Computed values

| crystal | symmetry | functional | G [GPa] | Young's modulus (Y) [GPa] |
|---|---|---|---|---|
| PdSe2 | Pa-3 | r2SCAN meta-GGA | 13 | 38 |
| Lu5Si3N | P63/mcm | r2SCAN meta-GGA | 73 | 176 |
| La3CoGe3 | Imm2 | r2SCAN meta-GGA | 32 | 82 |
| double perovskite WMnCa2O6 | - | r2SCAN+U | 70 | 180 |
| AlF3 | Pm-3m | r2SCAN meta-GGA | 84 | 210 |
| HfZn2Al | P4/mmm | r2SCAN meta-GGA | 80 | 194 |
| CuAgI2 | I-42d | r2SCAN meta-GGA | 9 | 25 |
| TiMn2Te4 | C2/m | r2SCAN+rVV10 | 27 | 69 |